Simulation summary

hydroxylated monoclinic ZrO2(001), with 7.5 bridging OH per nm², surface Zr atom (bonded to 7 O, and to N of the adsorbate; 1.4 Å below the adsorbate-free surface's top heavy atom) beside the adsorbed product of the step O-H* + Ta(NMe2)5 → O-Ta(NMe2)4* + HNMe2, coverage 0.93 per nm² / HSE06 ΔSCF on r2SCAN+rVV10 geometries (remark: its lab check passed, but had no case like this; the product may have lower forms; less sure for a transition metal in a compound) / Zr 3d5/2 core-level shift with respect to the substrate line 0.02 eV